Simulation summary

| crystal | space group | system | theory | remark | result | experiment |
|---|---|---|---|---|---|---|
| AuInSn2 | P4mm | +1.5% biaxial strain in the (001) plane, other dimensions held | DFT-PBEsol | doubtful: the k-mesh, or the interpolation on it, may be too coarse | N(E) within ~0.2 eV of EF 0.466 states/eV per atom; average vF 7.971 10⁵ m/s | - |
| L12 Ni3Ge | - | at 8 GPa | DFT-PBEsol | doubtful | N(E) within ~0.2 eV of EF 0.457 states/eV per atom | - |
| trigonal ordered InP0.5Sb0.5 | P3m1 | -0.5% equibiaxial strain in (11-20) | DFT-PBEsol | doubtful: the k-mesh, or the interpolation on it, may be too coarse | N(E) within ~0.2 eV of EF 0.059 states/eV per atom | - |
| monoclinic La2ScTiO6 | Pm | in the La2LuScO6 lattice | DFT-PBEsol | - | N(E) within ~0.2 eV of EF 0.309 states/eV per atom; spin polarization ratio near the Fermi energy 88.14 %; max. atomic spin moment ms 0.663 Bohr magnetons | - |
| W2Ta3 | Fmmm | -3% uniaxial strain along [100] | DFT-PBEsol | - | N(E) within ~0.2 eV of EF 0.811 states/eV per atom; strain-induced change in total energy 12.69 meV per atom; σ_uniaxial (tensile > 0) -7.821 GPa | - |
| trigonal AlPAs2 | P-3m1 | - | DFT-PBEsol | - | N(E) within ~0.2 eV of EF 0.235 states/eV per atom | - |
| orthorhombic NbVTi2Si4 | Pmmm | - | DFT-PBE | - | N(E) within ~0.2 eV of EF 0.578 states/eV per atom | - |
| cubic As | Im-3m | - | DFT (r2SCAN) | - | N(E) within ~0.2 eV of EF 0.511 states/eV per atom; average vF 15.15 10⁵ m/s; G_VRH 31.47 GPa; Young's modulus (Voigt–Reuss–Hill average) 84.42 GPa; stiffness matrix element C11 139.8 GPa; stiffness matrix element C12 62.98 GPa | As (R-3m): Young's modulus = 75.8 GPa |
| hexagonal Pd3Ni3GeSi2 | P-6 | - | rSCAN | - | N(E) within ~0.2 eV of EF 0.240 states/eV per atom | - |
| CsCl-type AuMg | - | - | MS2 | - | N(E) within ~0.2 eV of EF 0.279 states/eV per atom | - |
| tetragonal SiC | I-4m2 | +2% equibiaxial strain in (001) | GFN1-xTB (tight binding) | - | N(E) within ~0.2 eV of EF 0.292 states/eV per atom; strain-induced change in total energy 2.013 meV per atom; ⟨σ∥⟩ (tension positive) 1.671 GPa | - |
| trigonal ZrTe2 | P-3m1 | +3% equibiaxial strain in (0001) | PW91 | - | N(E) within ~0.2 eV of EF 0.293 states/eV per atom; average vF 4.432 10⁵ m/s | - |
| orthorhombic CoAgGe2 | Pmn21 | - | DFT-PBE | - | N(E) within ~0.2 eV of EF 0.521 states/eV per atom | - |
| orthorhombic TiNb2TaSi4 | Pmm2 | - | DFT-PBE | - | N(E) within ~0.2 eV of EF 0.452 states/eV per atom | - |
| Cu2PbSnTe4 | I-4 | - | DFT-PBE | - | N(E) within ~0.2 eV of EF 0.454 states/eV per atom | - |
| trigonal WMnS2Se2 | P3m1 | - | DFT-PBE | - | N(E) within ~0.2 eV of EF 0.375 states/eV per atom; spin polarization ratio near the Fermi energy 61.41 %; max. atomic spin moment ms 1.520 Bohr magnetons | - |
| rhombohedral Hf2Ti2NbN5 | R3m | +0.5% equibiaxial strain in (0001) | DFT-PBE | - | N(E) within ~0.2 eV of EF 0.373 states/eV per atom; strain-induced change in total energy 0.726 meV per atom; ⟨σ∥⟩ (tension positive) 2.231 GPa | - |
| hexagonal LaCu2 | P6/mmm | at 3 GPa | PBE+SOC | - | N(E) within ~0.2 eV of EF 0.636 states/eV per atom; average vF 5.149 10⁵ m/s | - |
| SbBPAs | R3m | - | r2SCAN+rVV10 | - | N(E) within ~0.2 eV of EF 0.217 states/eV per atom; average vF 13.54 10⁵ m/s | - |
| trigonal TiCrAlC | P-3m1 | - | DFT-PBE | - | N(E) within ~0.2 eV of EF 0.481 states/eV per atom | - |
| CsCl-type CoAl | - | (110)-plane biaxial strain: +1%, cell clamped out of plane | DFT (r2SCAN) | - | N(E) within ~0.2 eV of EF 0.374 states/eV per atom; average vF 3.156 10⁵ m/s; strain-induced change in total energy 3.375 meV per atom; ⟨σ∥⟩ (tension positive) 4.701 GPa | - |
| tetragonal SrCaTa2O6 | I-42m | in the SrCaRu2O6 lattice | DFT-PBEsol | - | N(E) within ~0.2 eV of EF 0.266 states/eV per atom | - |
| MnCoSeTe | - | two-dimensional crystal | DFT-PBE | doubtful | N(E) within ~0.2 eV of EF 0.910 states/eV per atom; spin polarization ratio near the Fermi energy 27.79 %; max. atomic spin moment ms 2.990 Bohr magnetons | - |
| orthorhombic TiIrO4 | Cmmm | +0.5% axial strain in the [001] direction | DFT (LDA) | - | N(E) within ~0.2 eV of EF 0.350 states/eV per atom; strain-induced change in total energy 0.348 meV per atom; σ_uniaxial (tensile > 0) 2.089 GPa | - |